r²SCAN+rVV10 run on Pca2_1 HfO2 (101) slab in vacuum (8 cation layers), polar axis c, with 1 × (O²⁻ added on the positive face and O²⁻ taken off on the negative face) per 36 Å² cell (remark: not checked against measurements) finished: percentage change from bulk in the separation of cation layers 1 and 2 (labelled from the positively polarised face) = -8.9 %, percentage change from bulk in the separation of cation layers 2 and 3 (labelled from the positively polarised face) = 0.4 %, percentage change from bulk in the separation of cation layers 3 and 4 (labelled from the positively polarised face) = -2.9 %, percentage change from bulk in the separation of cation layers 4 and 5 (labelled from the positively polarised face) = -0.5 %, percentage change from bulk in the separation of cation layers 5 and 6 (labelled from the positively polarised face) = -1.4 %, percentage change from bulk in the separation of cation layers 6 and 7 (labelled from the positively polarised face) = 1.4 %
r²SCAN+rVV10 run on a free-standing (010) film of 6 cation layers cut from monoclinic (P21/c) ZrO2, with 4 H2O taken up on each face per 27 Å² cell (remark: not checked against measurements) finished: cation layer 1–2 spacing change vs. bulk (layer 1 at surface, avg. of both sides) = 0.4 %, cation layer 2–3 spacing change vs. bulk (layer 1 at surface, avg. of both sides) = 0.1 %, cation layer 3–4 spacing change vs. bulk (layer 1 at surface, avg. of both sides) = 0.0 %
r²SCAN+rVV10 run on freestanding Hf0.5Zr0.5O2 membrane with (100) faces and 8 cation layers, derived from the antipolar orthorhombic Pbca polymorph, indices based on a 10.0 × 5.2 × 5.1 Å unit cell, layered Hf/Zr ordering, bare surfaces (remark: this method missed its lab check) finished: cation layer 1–2 spacing change vs. bulk (layer 1 at surface, avg. of both sides) = -2.1 %, cation layer 2–3 spacing change vs. bulk (layer 1 at surface, avg. of both sides) = 0.2 %, cation layer 3–4 spacing change vs. bulk (layer 1 at surface, avg. of both sides) = -0.1 %, cation layer 4–5 spacing change vs. bulk (layer 1 at surface, avg. of both sides) = 0.0 %